clean a-InGaZnO4 slab, surface O atom (bonded to Ga and In, and to O of the adsorbate; 2.3 Å below the adsorbate-free surface's top heavy atom) beside adsorbed atomic O, adsorption density 0.86 nm⁻² by r2SCAN on r2SCAN+rVV10 geometries (remark: one small patch, and a learned potential made the glass; a bond of the surface opens) → ground-state QTAIM charge of O -0.72 e
β-Ga2O3, Ge incorporated on the Ga sublattice, charge +1, on the Ga site with 4 O at 1.84 to 1.87 Å, atom: O with 1 Ge at 1.77 Å and 2 Ga at 1.88 to 2.02 Å, 1.8 Å from the defect by DFT-r2SCAN → O Bader charge q (ground state) -1.29 e, shift in the QTAIM atomic charge of O from its value in the defect-free crystal 0.01 e
α-Al2O3, C incorporated on the O sublattice complexed with C incorporated on the Al sublattice, net charge +3 e by DFT-r2SCAN → Bader charge of one O atom 3.7 Å from the defect center -1.68 e
amorphous SiO2 with a surface Si-CH3 density of 4.1 nm⁻², O atom (in C2H4O2; bonded to C, and to Si of the surface) of reacted acetic acid (turned into C3H7O2 (with CH3 from the slab, on Si)), adsorption density 0.69 nm⁻² by r2SCAN on r2SCAN+rVV10 geometries (remark: one small patch, and a learned potential made the glass; other products may be lower) → ground-state QTAIM charge of O -1.40 e, final-state partial charge on O from Bader analysis, including the charge of the core hole -0.79 e, adsorbate's uptake of Bader electrons in response to core ionisation (overstates the charge transfer) 0.36